crystal; space group; case; theory; remark; result
rhombohedral ordered In0.6Ga0.4P0.4Sb0.6; R3m, no. 160; (11-20) face, film thickness 8.6 Å; r2SCAN+D4; -; calculated band gap 1.11 eV
monoclinic SrCu2In5; C2/m, no. 12; (010) face, film thickness 7.8 Å; r2SCAN meta-GGA; -; "mean nearest-neighbor separation 2.742 Å; film thickness measured between the outermost atomic centers 6.784 Å; shortest interatomic distance 2.596 Å"
FeCo3Pd2; P-3m1; (10-10) surface, 6.8 Å film; r2SCAN meta-GGA; -; "mean nearest-neighbor separation 2.431 Å; film thickness measured between the outermost atomic centers 6.305 Å; shortest interatomic distance 2.344 Å"
monoclinic ordered Cd0.2Zn0.8Se0.4Te0.6; Cm, no. 8; (010) face, film thickness 4.2 Å; optB88-vdW; -; electron affinity (EA) 3.52 eV
rhombohedral Lu2C3N6; R32, no. 155; Ge_N, 1-in-18 replacement; r2SCAN meta-GGA; -; "total spin moment ms of the cell 1 Bohr magnetons; highest spin magnetic moment among all atomic sites 0.103 Bohr magnetons"
rhombohedral La3Mn2Sb3O14; R-3m, no. 166; Ga_Mn (8-fold site), 1-in-4 replacement; PBEsol+DMFT; -; "largest long-lived d-shell local moment in the paramagnetic state 4.850 Bohr magnetons; maximum instantaneous local moment of a d shell 4.866 Bohr magnetons"
monoclinic ordered W0.25Mo0.75S0.25Se1.75; Pm, no. 6; -; GW (G0W0 from r2SCAN); -; "calculated maximum gap around the Fermi energy 1.342 eV; calculated ε(lowest unoccupied) − ε(highest occupied) 1.342 eV"
orthorhombic Zr4CoCu3; Pmm2, no. 25; neutral v_Zr (next to 7 Cu), 32-atom simulation cell; DFT (PBEsol); -; density of electronic states g(E) within roughly 0.4 eV on either side of the Fermi level 0.981 states/eV per atom
YAgSe2; P-3m1; (10-10) surface, 13.9 Å film; DFT (PBEsol); -; electron affinity (EA) 4.32 eV
trigonal ScSiTe3; P-31m, no. 162; atomically thin sheet, 1-layer; HSE06+D3; -; ionization potential (IP) 5.83 eV
orthorhombic BaMg2O3; Immm, no. 71; -; DFT-LDA; doubtful: it includes the strain energy of another functional's geometry; enthalpy of formation -3.01 eV per atom
PtAuB2; F222; -; r2SCAN meta-GGA; -; "index of refraction n for 589 nm light 1.971; optical extinction coefficient at a wavelength of 193 nm 1.815"
orthorhombic Zr2Ta2MoC5; Imm2, no. 44; B_C (site 2 of 5), 1-in-15 replacement; PET-MAD-S 1.6 (machine-learned potential); -; substitution energy 0.12 eV
A15 Nb3Te; -; Cl_Te, 1-in-16 replacement; r2SCAN meta-GGA; doubtful; substitution energy 2.36 eV
tetragonal Co3PdNi2; P4/mmm, no. 123; (110) face, film thickness 5.3 Å; r2SCAN meta-GGA; -; work function 4.68 eV
orthorhombic MoCu2Ru2Ni3; Pmm2, no. 25; -; r2SCAN meta-GGA; -; average distance between Cu and its 12 nearest neighbours 2.587 Å
ScVSb; -; thin film exposing the (001) face, slab thickness of about 13 Å, surface indexed in the ordered cell; DFT (PBEsol); -; work function 3.83 eV
tetragonal LaZnSi; I41md, no. 109; -; PET-MAD-S 1.6 (machine-learned potential); -; incompressibility 60 GPa
CoPtNiSi3; R3m; (11-20) surface, 5.6 Å film; DFT (PBEsol); doubtful: the cells may differ in a second way, such as a distortion that only some of them made, so their differences needn't come from the stated change; density of electronic states g(E) within roughly 0.2 eV on either side of the Fermi level 0.648 states/eV per atom
monoclinic AuAlS2; C2/c, no. 15; (001) face, film thickness 8.8 Å; r2SCAN meta-GGA; -; ionization potential (IP) 5.91 eV
MgMo3S4; P-1; -; r2SCAN meta-GGA; -; "lattice parameter a 6.570 Å; cell length b 6.626 Å; c 6.690 Å"
orthorhombic Ti2NbPt3; Imma, no. 74; -; r2SCAN meta-GGA; -; "density of electronic states g(E) within roughly 0.4 eV on either side of the Fermi level 0.684 states/eV per atom; DOS spin polarization near EF 10.15 %; highest spin magnetic moment among all atomic sites 0.634 Bohr magnetons"
cubic ordered ZnTe0.25S0.75; P-43m, no. 215; -; DFT (PBEsol); doubtful; "direction-averaged optical dielectric constant 6.939; mean long-wavelength refractive index 2.634"
rhombohedral Cd2Zn5S7; R3m, no. 160; neutral v_Cd (site 1 of 2), 42-atom simulation cell; r2SCAN meta-GGA; doubtful: the moment doesn't fit the electron count, so bands are partly filled on this k-mesh; "total spin moment ms of the cell 0.750 Bohr magnetons; highest spin magnetic moment among all atomic sites 0.111 Bohr magnetons"